{"compound": "a-InGaO (In:Ga = 1:5)", "system": "In atom (neighbours O at 2.07, 2.11, 2.16, 2.18, 2.24 and 2.24 Å; nearest metal Ga at 2.88 Å; 3.06 Å from the defect) at interstitial H (charge +1; as a hydroxyl; nearest metals Ga at 2.4 Å, Ga at 2.6 Å, Ga at 2.9 Å, Ga at 2.9 Å and In at 3.1 Å)", "method": "r²SCAN ΔSCF", "remark": "not checked against measurements; a learned potential made the glass; includes a lasting rearrangement of the glass; without the cell's charged background, about 0.2 eV higher per unit of positive charge", "In 3d BE shift vs. mean In BE of the defect-free film [eV]": -0.33}
{"compound": "a-InZnO (In:Zn = 5:1)", "system": "metal with a share of the trapped electrons at interstitial H (charge -1; with two electrons trapped on metals)", "method": "LAK ΔSCF on r²SCAN geometries", "remark": "not checked against measurements; a learned potential made the glass; without the cell's charged background, about 0.2 eV higher per unit of positive charge; most sites may ionize in a larger cell; some sites aren't minima in HSE06; most sites include a lasting rearrangement of the glass; most sites are probably less stable than at charge +1", "mean shift in In 3d core-electron binding energy (ΔCEBE) across 44 sites where the atom is indium, measured from that element's average in the defect-free film [eV]": -0.39, "In 3d XPS binding-energy shift from the element's average in the defect-free film (lowest of 44 sites occupied by In) [eV]": -0.87, "In 3d binding energy minus its mean over In atoms in the defect-free film, highest of 44 sites where the atom in question is In [eV]": 0.08, "mean In 3d binding energy of the 13 sites bound to 3 O minus that of all In atoms in the defect-free film [eV]": -0.33, "mean In 3d binding energy of the 17 sites bound to 4 O minus that of all In atoms in the defect-free film [eV]": -0.42, "mean In 3d binding energy of the 14 sites bound to 5 O minus that of all In atoms in the defect-free film [eV]": -0.41}
{"compound": "amorphous oxide with a metal composition of In:Ga:Zn = 4:1:1", "system": "In atom (neighbours O at 2.13, 2.16, 2.20, 2.25 and 2.28 Å; H at 1.78 Å; nearest metal In at 3.21 Å; 1.78 Å from the defect) at an O vacancy holding two H (charge 0; as two H on metals; the missing O was bonded to 3 In; nearest metals In at 2.1 Å, In at 2.2 Å, In at 2.2 Å, In at 3.0 Å and In at 3.4 Å)", "method": "r²SCAN ΔSCF", "remark": "not checked against measurements; a learned potential made the glass", "In 3d BE shift vs. mean In BE of the defect-free film [eV]": -0.13}
{"compound": "amorphous In-Ga oxide (In:Ga = 3:1)", "system": "In atom (with a share of the trapped electrons; neighbours O at 2.13, 2.18, 2.21 and 2.23 Å; nearest metal In at 2.81 Å; 3.61 Å from the defect) at an O vacancy holding one H (charge -1; as H on metal; the missing O was bonded to 4 In; nearest metals In at 2.0 Å, In at 2.3 Å, In at 2.3 Å, In at 2.3 Å and In at 3.6 Å)", "method": "HSE06 ΔSCF on r²SCAN geometries", "remark": "not checked against measurements; a learned potential made the glass; it may ionize in a larger cell; metals trap two of the electrons, and in HSE06 such forms are almost never as stable as charge +1; without the cell's charged background, about 0.2 eV higher per unit of positive charge", "In 3d BE shift vs. mean In BE of the defect-free film [eV]": -0.65}
{"compound": "a-InZnO (In:Zn = 2:1)", "system": "In atom (with a share of the trapped electrons; neighbours O at 2.15, 2.17, 2.19 and 2.33 Å; nearest metal In at 2.78 Å; 1.99 Å from the defect) at an O vacancy holding one H (charge -1; as H on metal; the missing O was bonded to 2 In and 1 Zn; nearest metals In at 1.4 Å, In at 2.0 Å, Zn at 3.1 Å, Zn at 3.2 Å and In at 3.7 Å)", "method": "r²SCAN ΔSCF", "remark": "not checked against measurements; a learned potential made the glass; metals trap two of the electrons, and in HSE06 such forms are almost never as stable as charge +1; includes a lasting rearrangement of the glass; without the cell's charged background, about 0.2 eV higher per unit of positive charge", "In 3d BE shift vs. mean In BE of the defect-free film [eV]": -0.11}
{"compound": "a-InGaO (In:Ga = 1:2)", "system": "In atom (with a share of the trapped electrons; neighbours O at 2.08, 2.23, 2.41 and 2.45 Å; nearest metal Ga at 2.70 Å; 1.87 Å from the defect) at an O vacancy (charge 0; the missing O was bonded to 1 In and 2 Ga; nearest metals Ga at 1.5 Å, In at 1.9 Å, Ga at 2.4 Å, In at 3.2 Å and Ga at 3.6 Å)", "method": "r²SCAN ΔSCF", "remark": "not checked against measurements; a learned potential made the glass", "In 3d BE shift vs. mean In BE of the defect-free film [eV]": -0.06}
{"compound": "amorphous In-Ga-Zn oxide (In:Ga:Zn = 10:1:1)", "system": "In atom (neighbours O at 2.08, 2.09 and 2.16 Å; H at 1.73 Å; nearest metal In at 3.35 Å; 1.73 Å from the defect) at an O vacancy holding one H (charge +1; as H on metal; the missing O was bonded to 4 In; nearest metals In at 2.0 Å, In at 2.5 Å, In at 2.6 Å, In at 3.4 Å and In at 4.2 Å)", "method": "HSE06 ΔSCF on r²SCAN geometries", "remark": "not checked against measurements; a learned potential made the glass; without the cell's charged background, about 0.2 eV higher per unit of positive charge", "In 3d BE shift vs. mean In BE of the defect-free film [eV]": 0.44}
{"compound": "amorphous oxide with a metal composition of In:Ga:Zn = 1:1:2", "system": "In atom (with a share of the trapped electrons; neighbours O at 2.16, 2.18, 2.19 and 2.38 Å; nearest metal In at 2.86 Å; 2.07 Å from the defect) at an O vacancy with one H 3.1 Å away (charge -1; as H on metal; the missing O was bonded to 1 In, 1 Ga and 2 Zn; the metals nearest to the vacant site are In at 1.7 Å, In at 2.1 Å, Zn at 2.2 Å, Ga at 2.7 Å and Zn at 3.2 Å)", "method": "HSE06 ΔSCF on r²SCAN geometries", "remark": "not checked against measurements; a learned potential made the glass; metals trap two of the electrons, and in HSE06 such forms are almost never as stable as charge +1; includes a lasting rearrangement of the glass; without the cell's charged background, about 0.2 eV higher per unit of positive charge", "In 3d BE shift vs. mean In BE of the defect-free film [eV]": -0.40}